Simulation summary

* CaY3Ru (C2/m, No. 12): r2SCAN DOS(EF) 0.72 per eV per atom
* Gd2AuAl6Si4 (R-3m, No. 166): r2SCAN DOS(EF) 0.25 per eV per atom
* Au2NbVS4 (P-6m2, No. 187): r2SCAN DOS(EF) 0.033 per eV per atom
* SnGeTe3 (P-31m): r²SCAN+rVV10 DOS(EF) 0.43 per eV per atom